Relaxed structures from a DFT study of the reaction PH3(g) → PH2* + H* (dissociative adsorption; PH2 goes to the Ga atom and H to the Sb atom) at two bonded surface atoms (bare Ga and bare Sb) on clean GaAs(110)

They can include metastable forms and reference structures, such as a clean host or a free molecule. Learned potentials proposed many of the starting structures, and made any amorphous part.

A slab (As29Ga30H15PSb), relaxed in r2SCAN+rVV10 with the first 24 atoms held:
76
Lattice="11.9806 0 0 0 11.2954 0 0 0 25" pbc="T T F"
H 0 0.529 6.033
H 3.994 0.529 6.033
H 7.987 0.529 6.033
H 1.997 3.73 6
H 5.99 3.73 6
H 9.984 3.73 6
H 0 6.176 6.033
H 3.994 6.176 6.033
H 7.987 6.176 6.033
H 1.997 9.378 6
H 5.99 9.378 6
H 9.984 9.378 6
As 0 1.412 7.282
As 3.994 1.412 7.282
As 7.987 1.412 7.282
Ga 1.997 2.824 7.282
Ga 5.99 2.824 7.282
Ga 9.984 2.824 7.282
As 0 7.06 7.282
As 3.994 7.06 7.282
As 7.987 7.06 7.282
Ga 1.997 8.472 7.282
Ga 5.99 8.472 7.282
Ga 9.984 8.472 7.282
Ga 0.001 5.568 9.237
Ga 3.997 5.57 9.242
Ga 7.982 5.567 9.236
Ga 0.002 11.223 9.242
Ga 7.986 11.224 9.244
As 1.999 4.159 9.294
As 5.989 4.152 9.299
As 9.983 4.161 9.29
As 1.998 9.809 9.292
As 5.988 9.813 9.29
As 9.985 9.814 9.287
Ga 3.992 11.227 9.251
As 7.991 6.971 11.25
Ga 9.988 8.386 11.247
As 3.991 1.317 11.286
As 7.989 1.318 11.269
As 11.979 1.319 11.267
Ga 1.996 2.738 11.266
Ga 5.991 2.734 11.277
Ga 9.982 2.742 11.261
As -0.001 6.962 11.257
As 3.996 6.958 11.271
Ga 1.997 8.378 11.253
Ga 5.991 8.386 11.253
As 1.994 9.816 13.24
As 5.991 9.834 13.237
As 9.98 9.818 13.238
As 1.993 4.176 13.26
As 6.003 4.159 13.258
As 9.978 4.177 13.258
Ga 4.008 5.58 13.335
Ga 7.974 5.597 13.301
Ga 11.977 5.594 13.319
Ga 11.979 11.236 13.323
Ga 7.991 11.252 13.336
Ga 3.987 11.243 13.352
Ga 9.989 2.328 14.806
Ga 1.979 7.997 14.812
Ga 5.979 8.013 14.802
Ga 9.993 7.996 14.808
Ga 1.933 2.392 14.88
Ga 6.109 2.569 15.087
As 8.033 1.131 15.482
As 11.956 1.141 15.481
As 3.986 6.823 15.478
As 7.979 6.823 15.455
As 11.975 6.794 15.486
Sb 4.015 1.119 15.735
P 6.387 3.906 17.158
H 5.621 5.053 17.447
H 7.669 4.336 17.55
H 6.054 3.095 18.263

A slab (As29Ga30H15PSb), relaxed in r2SCAN+rVV10 with the first 24 atoms held:
76
Lattice="11.9806 0 0 0 11.2954 0 0 0 25" pbc="T T F"
H 0 0.529 6.033
H 3.994 0.529 6.033
H 7.987 0.529 6.033
H 1.997 3.73 6
H 5.99 3.73 6
H 9.984 3.73 6
H 0 6.176 6.033
H 3.994 6.176 6.033
H 7.987 6.176 6.033
H 1.997 9.378 6
H 5.99 9.378 6
H 9.984 9.378 6
As 0 1.412 7.282
As 3.994 1.412 7.282
As 7.987 1.412 7.282
Ga 1.997 2.824 7.282
Ga 5.99 2.824 7.282
Ga 9.984 2.824 7.282
As 0 7.06 7.282
As 3.994 7.06 7.282
As 7.987 7.06 7.282
Ga 1.997 8.472 7.282
Ga 5.99 8.472 7.282
Ga 9.984 8.472 7.282
Ga 0.001 5.568 9.237
Ga 3.997 5.57 9.242
Ga 7.982 5.567 9.236
Ga 0.002 11.223 9.242
Ga 7.986 11.224 9.244
As 1.999 4.159 9.294
As 5.989 4.151 9.299
As 9.983 4.161 9.29
As 1.998 9.809 9.292
As 5.988 9.813 9.29
As 9.985 9.814 9.287
Ga 3.992 11.227 9.251
Ga 9.988 8.386 11.247
As 3.991 1.317 11.286
As 7.988 1.318 11.269
As 11.978 1.319 11.266
Ga 1.995 2.738 11.266
Ga 5.99 2.734 11.277
Ga 9.982 2.742 11.26
As 3.996 6.958 11.27
As 7.99 6.971 11.25
As 11.979 6.962 11.257
Ga 1.997 8.377 11.252
Ga 5.991 8.386 11.253
As 1.994 9.817 13.238
As 5.991 9.834 13.237
As 9.979 9.817 13.239
As 1.993 4.176 13.26
As 6.003 4.159 13.258
As 9.979 4.177 13.257
Ga 4.008 5.58 13.335
Ga 7.974 5.597 13.302
Ga 11.978 5.594 13.319
Ga 11.978 11.236 13.322
Ga 7.991 11.253 13.337
Ga 3.987 11.243 13.351
Ga 9.989 2.328 14.806
Ga 1.976 8 14.811
Ga 5.979 8.013 14.802
Ga 9.992 7.996 14.808
Ga 1.933 2.391 14.88
Ga 6.11 2.569 15.088
As 8.034 1.133 15.483
As 11.956 1.14 15.481
As 3.984 6.826 15.476
As 7.978 6.821 15.456
As 11.974 6.794 15.486
Sb 4.015 1.119 15.733
P 6.361 3.919 17.159
H 5.604 5.082 17.41
H 7.636 4.335 17.585
H 5.982 3.131 18.265
